Crystal  Symmetry  Theory  Result
VCrRh2  P4/mmm  r2SCAN  ε_2 at 3 eV excluding the intraband (Drude) term 21; ε_2 at 5 eV excluding the intraband (Drude) term 9.5
tetragonal GdLa3O4Br4  P4mm  r2SCAN  occupation n_4f per Gd atom 7.1; occupied Gd 4f band centre relative to the VBM -3.00 eV; occupation n_2p per O atom 4.7; occupied O 2p band centre relative to the VBM -1.59 eV; occupation n_4p per Br atom 5.4; occupied Br 4p band centre relative to the VBM -1.35 eV
Ce2ScB6C3  P6/mmm  r2SCAN  Ce 5d PDOS at E_F (states/eV/Ce atom) 0.20; Ce 4f PDOS at E_F (states/eV/Ce atom) 1.39; Sc 3d PDOS at E_F (states/eV/Sc atom) 0.50; B 2p PDOS at E_F (states/eV/B atom) 0.11; C 2p PDOS at E_F (states/eV/C atom) 0.17
monoclinic HfCaNa2O4  P2/m  r2SCAN  formation enthalpy -2.90 eV per atom
cubic Cr4Cu3SrO12  Im-3  r²SCAN+U  calculated bandgap 0.00 eV
monoclinic Sr4O3F2  C2/m  r2SCAN  hydrostatic pressure coefficient of the energy gap 50.1 meV/GPa; calculated band-gap deformation potential dE_g/d ln V -3.35 eV; calculated dE_g^dir/d ln V -3.38 eV; bulk modulus (K) 66.8 GPa
trigonal SnAgRbCl6  P-31c  r²SCAN+rVV10  V/N 30.7 Å^3/atom
orthorhombic AlSr2Si3  Imm2  r2SCAN  CIE L* 69; a* value 1; yellowness (b*) 4; C* (CIELAB color) 4
hexagonal CuPtIrMg3Y3  P-6  r2SCAN  ε_2 at 0.5 eV excluding the intraband (Drude) term 85; ε_2 at 0.75 eV excluding the intraband (Drude) term 58; ε_2 at 1 eV excluding the intraband (Drude) term 42; ε_2 at 1.25 eV excluding the intraband (Drude) term 30; ε_2 at 1.5 eV excluding the intraband (Drude) term 17; ε_2 at 2 eV excluding the intraband (Drude) term 19
Ce2ThSi6  P6/mmm  r2SCAN  occupation n_5d per Ce atom 2.4; occupied Ce 5d band center relative to the Fermi level -2.78 eV; occupation n_4f per Ce atom 1.1; occupied Ce 4f band center relative to the Fermi level -0.44 eV; occupation n_6d per Th atom 2.9; occupied Th 6d band center relative to the Fermi level -2.99 eV
monoclinic Nb2TiTe2Se4  Cm  HSE06  maximum absolute local magnetic moment on Nb (atomic-sphere integration) 0.63 μ_B
orthorhombic RhAg3F6  Fmmm  HSE06  calculated bandgap 2.48 eV
orthorhombic CuBaGe  Pnma  r2SCAN  Bader partial charge averaged over Ba sites 1.25 e; Bader partial charge averaged over Cu sites -0.28 e; Bader partial charge averaged over Ge sites -0.97 e
orthorhombic Al3NiHf  Pnma  r2SCAN  reflectivity at 450 nm 52 %; reflectivity at 550 nm 50 %; reflectivity at 633 nm 53 %; reflectivity at 650 nm 53 %
monoclinic V2Zn2Cu3CsO10Cl  C2  r2SCAN  CBM effective mass 4.10 m_0
orthorhombic Pt10YCa  Pmmm  r2SCAN  V/N 18.1 Å^3/atom